amorphous multicomponent oxide with In, Ga and Zn cations in a mole ratio of 5:1:6, O atom (bonded to 2 In and 1 Zn; 3.13 Å from the defect) at interstitial H (charge -1; as H on metal; nearest metals Zn at 1.6 Å, Zn at 1.7 Å, In at 2.7 Å, In at 3.4 Å and Ga at 3.6 Å) / DFT-r2SCAN (remark: such values missed their lab check; a learned potential made the glass; usually not the lowest form at this charge; includes a lasting rearrangement of the glass) / NQCC C_Q for ¹⁷O 4.06 MHz / EFG asymmetry parameter η 0.64
amorphous multicomponent oxide with In, Ga and Zn cations in a mole ratio of 10:1:1, In atom (bonded to 6 O; 3.66 Å from the defect) at interstitial H (charge -1; as a hydroxyl; nearest metals In at 2.5 Å, In at 2.6 Å, In at 2.8 Å, In at 2.8 Å and Zn at 3.4 Å) / DFT-r2SCAN (remark: not checked against measurements; a learned potential made the glass; it may ionize in a larger cell; metals trap two of the electrons, and in HSE06 such forms are almost never as stable as charge +1; without the cell's charged background, about 0.2 eV higher per unit of positive charge; with the core hole its sign may differ) / initial-state ΔBE(In 1s) vs. the In mean in the defect-free film -0.33 eV / In 1s binding energy shift without final-state effects, relative to the same atom in the absence of the defect -0.30 eV
CaAu2Ge2 [I4/mmm], r2SCAN structure / HSE06 + Boltzmann transport with a constant mean free path (remark: the same calculation in r2SCAN missed its lab check) / normal Hall coefficient at 295 K (low field along a, negative for n-type conduction) 1.47 ×10⁻¹⁰ m³/C / ordinary Hall coefficient R_0 in the low-field limit (T = 295 K, H ∥ c, negative for electrons) -0.633 ×10⁻¹⁰ m³/C / orientationally averaged weak-field ordinary Hall coefficient at 295 K 0.772 ×10⁻¹⁰ m³/C
Ti-doped Pbcn Hf0.5Zr0.5O2 (37.5 cat.% Ti), stress-free, one quasi-random Ti12Hf10Zr10O64 cell / DFT-r2SCAN (remark: not checked against measurements) / minimum pseudocubic lattice parameter 4.809 Å / median of the three pseudocubic lattice parameters 5.095 Å / longest edge of the pseudocubic cell 5.653 Å
rutile TiO2, (101) film at +1% biaxial strain, space group P1 / r2SCAN+rVV10 (remark: not checked against measurements; its symmetry isn't settled) / mean distance between titanium and its coordinating neighbours 1.958 Å / minimum Ti bond distance d_min 1.907 Å / Ti effective coordination number 5.9 / maximum Ti displacement from the ideal position 0.06 Å / maximum O displacement from the ideal position 0.01 Å
amorphous In-Ga-Zn oxide (In:Ga:Zn = 2:1:1), In atom (bonded to 5 O; 3.51 Å from the defect) at an O vacancy holding one H (charge -1; as H on metal; the missing O was bonded to 4 In; nearest metals In at 1.9 Å, In at 2.4 Å, In at 2.7 Å, In at 2.9 Å and In at 3.5 Å) / HSE06 on r2SCAN geometries (remark: such values missed their lab check, which had only other elements; a learned potential made the glass; it may ionize in a larger cell; metals trap two of the electrons, and in HSE06 such forms are almost never as stable as charge +1) / QCC C_Q for In-115 219 MHz
monoclinic HfO2 [P21/c], Tc on Hf's site, net spin 2 μB at charge -1 and 1 μB at charge -2 / DFT-r2SCAN (remark: the host also self-traps holes; such energies were too low in their lab check) / vertical emission energy for recombination of a valence band hole with the defect in charge state -2 3.32 eV
Cu(111) under 3% of biaxial tension / RPBE / work function Φ 4.47 eV
amorphous multicomponent oxide with In, Ga and Zn cations in a mole ratio of 2:2:1, Ga atom (bonded to 4 O at 1.83 to 1.91 Å), defect-free, quenched sample 1 / DFT-r2SCAN (remark: such values missed their lab check; a learned potential made the glass) / ⁷¹Ga NMR quadrupolar coupling parameter C_Q 15.6 MHz / EFG asymmetry parameter η 0.28
the reaction Al(Me-amd)(C2H5)2* → Al(C2H5)2* + Me-amd* on Al-terminated θ-CuAl2(001), Me-amd: N,N'-dimethylacetamidinate / r2SCAN+rVV10//rev-vdW-DF2 (remark: the same calculation in rev-vdW-DF2 missed its lab check; a lower path, on which other bonds change too, may exist; DFT didn't follow the whole path) / activation energy (E_a) relative to the adsorbed reactant state 1.60 eV / transition-state energy relative to the gas-phase reactant -0.40 eV
unsupported ultrathin film of alpha-phase Al2O3 (corundum, R-3c) consisting of 8 cation layers parallel to (01-12), indexed on a 4.8 × 4.8 × 13.0 Å cell, with 2 HF taken up on each face per 24 Å² cell / r2SCAN+rVV10 (remark: not checked against measurements) / cation Bader charge averaged over cation layer 1 on both sides (layer 1 = outermost) 2.53 e / cation Bader charge averaged over cation layer 2 on both sides (layer 1 = outermost) 2.52 e / cation Bader charge averaged over cation layer 3 on both sides (layer 1 = outermost) 2.52 e / cation Bader charge averaged over cation layer 4 on both sides (layer 1 = outermost) 2.52 e
gaseous Sn(NMe2)4⁺, doublet, cation of: tetrakis(dimethylamido)tin (TDMASn) / ωB97X-D3(BJ) / Hirshfeld charge q(Sn) 0.71 e / minimum Hirshfeld fragment charge q(NMe₂) of one dimethylamido ligand -0.04 e / maximum Hirshfeld group charge q(NMe2) of an individual dimethylamido ligand 0.41 e / net Hirshfeld spin population at the Sn site 0.02 / min. Hirshfeld spin pop., single NMe2 ligand 0.00 / highest dimethylamido-group spin population (Hirshfeld) 0.96
an adlayer of CH3C on Co/Si-terminated CoSi(100), 1.17 nm² cell / RPBE//rev-vdW-DF2 (remark: not checked against measurements; the surface itself rearranges; lies above a mixture of thinner and denser layers in rev-vdW-DF2) / mean energy of formation per adsorbate from CH4(g) and H2(g) at 9.4 per nm² 3.45 eV
the reaction Ir(acac)(CO)2(g) → Ir(s) + CH3C(O)CHCCH2(g) + 1/2 CO2(g) + 3/2 CO(g) + 1/2 H2O(g), acac: acetylacetonate / CCSD(T) with measured sublimation enthalpies / heat of reaction at 298 K (ΔH) 2.28 eV
diamond cubic Si [Fd-3m], C-Ga pair (C_{i}–Ga_{Si}), in its lowest form at each charge / DFT-HSE06 / CTL (0/-1) referenced to the valence band edge, cell volume changed hydrostatically by -1.5% 0.743 eV / CTL (0/-1) referenced to the valence band edge, cell volume changed hydrostatically by +1.5% 0.758 eV / charge transition level ε(0/-1) relative to the VBM at -2% biaxial strain in the (001) plane, most favorable defect orientation 0.564 eV / charge transition level ε(0/-1) relative to the VBM at +2% biaxial strain in the (001) plane, most favorable defect orientation 0.554 eV / CTL (0/-1) from the valence band edge at -1% strain, [110] uniaxial loading, most favourable orientation 0.667 eV / CTL (0/-1) from the valence band edge at +1% strain, [110] uniaxial loading, most favourable orientation 0.672 eV
extrinsic stacking fault on (1 1 1) with displacement vector 1/6[1 1 -2] on each of two planes in fcc Al / r2SCAN + Landauer transport (remark: this method missed its lab check) / AR 0.131 fΩ m² / mean electron reflectivity 15.5 % / area-normalized Landauer conductance 1.184 ×10¹⁵ S/m²
amorphous InGaZnO4 (cooled at 3 K/ps), O atom (bonded to 1 In and 2 Ga; 3.81 Å from the defect) at interstitial H (charge -1; as a hydroxyl; nearest metals Ga at 2.4 Å, In at 2.7 Å, Ga at 2.7 Å, In at 2.9 Å and Ga at 3.2 Å) / DFT-r2SCAN (remark: not checked against measurements; a learned potential made the glass; it may ionize in a larger cell; metals trap two of the electrons, and in HSE06 such forms are almost never as stable as charge +1; without the cell's charged background, about 0.2 eV higher per unit of positive charge; with the core hole its sign may differ) / initial-state ΔBE(O 1s) vs. the O mean in the defect-free film -0.11 eV / O 1s binding energy shift without final-state effects, relative to the same atom in the absence of the defect -0.03 eV
Si(OH)F2–OSiH3 + H3O⁺(aq) (Si–O acid hydrolysis, SiO2 cluster model), 3 further explicit waters, etchant at 1 mol/L, associative path / r2SCAN-D4/SMD//B3LYP-D4 (remark: this method missed its lab check; in ωB97M-V/SMD it lies below a neighboring minimum, so is no barrier from that side; probably too high, as the hydronium must stay beside the bond) / ΔG(TS3, H transfer) vs. separated reactants at 25 °C 63.2 kJ mol⁻¹
BN [F-43m], Mg on B's site, charge -1, no free-carrier scattering, 1e20 defects/cm³ / PBEsol (partly with r2SCAN force constants) + T-matrix and Boltzmann transport (remark: the same calculation in r2SCAN missed its lab check on dopants that give free carriers; the defect's scattering is probably a little low) / phonon thermal conductivity at 200 K 737 W/m-K / phonon thermal conductivity at 400 K 327 W/m-K / phonon thermal conductivity at 600 K 266 W/m-K
clean MgO(100) surface, etch step *Mg + *OH + HF(g) → *Mg-F + H2O(g) (HF turning OH into H2O; once the site has reacted with 1 HF), 1.41 nm² cell / RPBE//r2SCAN+rVV10 (remark: not checked against measurements) / adsorption energy E_ads before reaction (negative = exothermic) -0.84 eV / reaction energy from separated reactants to separated products -0.48 eV
formation of CH4* and Si* from SiCH3* and H* on the Ni-terminated (100) facet of delta-Ni2Si (axis convention b < a < c) / r2SCAN+rVV10//rev-vdW-DF2 (remark: the same calculation in rev-vdW-DF2 missed its lab check) / activation barrier with respect to the separately adsorbed reactants 2.14 eV
CH3CH2OH on the (0001) surface of ruthenium / rev-vdW-DF2 (remark: this method missed its lab check) / adsorption energy E_ads (negative = bound) -0.83 eV / energy of formation from CH4(g), H2O(g) and H2(g) 0.83 eV
protolytic equilibrium [TiO(HPO4)(H2O)4] ⇌ [Ti(HPO4)(OH)3(H2O)2]⁻ + H⁺ in aqueous medium, ligand, in any protonation state: phosphate / ωB97M-V/SMD//B3LYP-D4 with 12 explicit outer waters (remark: this method missed its lab check; the method's mean absolute error on like measurements is 1.6 log units) / acid dissociation exponent at 25 °C 2.0 / ΔG° of reaction at 25 °C 11.7 kJ mol⁻¹
gas-phase dissociative electron attachment e⁻ + Al(OMe)3 → Al(OMe)2 + OCH3⁻ / r2SCAN-D4//ωB97X-D3(BJ) (remark: not checked against measurements) / thermodynamic threshold energy at 0 K 3.19 eV
NH3-aided aqueous reaction of water with the SiGe model cluster SiH2(GeH3)-GeH3 that breaks the Si–Ge bond, 3 further explicit waters, etchant at 1 mol/L, direct path with no adduct / r2SCAN-D4/SMD//B3LYP-D4 (remark: this method missed its lab check) / ΔG_RC relative to isolated reactants (T = 25 °C) 29.1 kJ mol⁻¹ / Gibbs free energy of the first transition state (Si–O formation, Si–Ge cleavage and H transfer) relative to the separated reactants at 25 °C 71.6 kJ mol⁻¹ / Gibbs free energy of the intermediate (bond cleaved, new group on the central atom) relative to the separated reactants at 25 °C 45.6 kJ mol⁻¹ / TS2 free energy referenced to the free reactants (H-transfer step, T = 25 °C) 41.0 kJ mol⁻¹ / G_rel of the product complex (25 °C, reference: infinitely separated reactants) -30.8 kJ mol⁻¹
wurtzite Al0.67Sc0.33N:Hf with 6.25% cation-site substitution and 2.08% of cation sites vacant for charge compensation, stress-free, one quasi-random Al28Sc16Hf3N48 cell, uniform polarization reversal through the layered hexagonal structure / DFT (LDA) (remark: not checked against measurements) / polarization switching barrier 25.4 meV per formula unit / energy of the switched state relative to the initial state, with the dopant sites unchanged 2.2 meV per formula unit / spontaneous polarization P_s (half the switched charge along c) 86.8 μC cm⁻²
bare Mo(110) surface, reaction nPrCOOH → C4H7O* + O* + H* (in which further bonds part too; nPrCOOH = butanoic acid), 1.12 nm² cell / optB88-vdW//r2SCAN+rVV10 (remark: r2SCAN+rVV10 missed its lab check on barriers) / E_TS − E_IS, with the adsorbed state as initial state (IS) 0.52 eV / transition-state energy relative to the separated reactants -1.32 eV
gas-phase addition Nb((CH3)3CN)(N(CH3)2)3 + H2 → NbH((CH3)3CNH)(N(CH3)2)3 / ωB97X-D3(BJ) / Δ_rS(298 K, 1 bar) -114.5 J/(mol K) / ΔZPVE from reactants to products 23.7 kJ mol⁻¹
amorphous SiO2 with 4.1 OH per nm², C atom (in a molecule with no bond to the surface; bonded to 3 H and N; one of 6 alike) of intact adsorbed ZrCp(NMe2)3, coverage 0.69 per nm² / r2SCAN ΔSCF on r2SCAN+rVV10 geometries (remark: not checked against measurements; one small patch, and a learned potential made the glass; the surface is metastable, as it has a lower form; at best metastable, as a reacted form is lower) / C 1s binding energy shift with respect to C bound to 3 H and one N in gas-phase CpZr(NMe2)3 0.53 eV / initial-state part of the C 1s shift (relative to C bonded to 3 H and N in gaseous ZrCp(NMe2)3) 1.00 eV / final-state (screening) part of the C 1s shift (relative to C bonded to 3 H and N in gaseous ZrCp(NMe2)3) -0.47 eV
tetragonal (P42/nmc) Hf0.5Zr0.5O2 with C on 6.25% of the cation sites, stress-free, one quasi-random Hf15Zr15C2O64 cell / DFT-HSE06 (remark: not checked against measurements; the tetragonal cell is distorted, and is tetragonal only on average) / minimum pseudocubic lattice parameter 5.089 Å / median of the three pseudocubic lattice parameters 5.095 Å / longest edge of the pseudocubic cell 5.193 Å
diamond (C), substitutional F impurity (F_{C}), charge -2, spin 1/2, about Cs symmetry, nucleus: C with 4 C at 1.48 to 1.56 Å, 1.48 Å from the atom with the most spin, mean of 2 alike / r2SCAN on HSE06 geometries (remark: in a test radical the isotropic part was over 25% off the all-electron value) / isotropic ¹³C hyperfine coupling constant -22.1 MHz / anisotropic ¹³C HFC A_aniso (A∥ = A_iso + 2A_aniso) 1.08 MHz
an isolated pair of neutral B and Ca atoms, lowest electronic state found, classical scattering by the repulsive part of the potential, Ca striking B at rest, by laboratory energy / scalar-relativistic r2SCAN (remark: not checked against measurements) / S_n(E = 471 eV) 313 eV Å² / S_n(E = 1412 eV) 492 eV Å² / S_n(E = 4707 eV) 645 eV Å² / S_n(E = 14122 eV) 732 eV Å²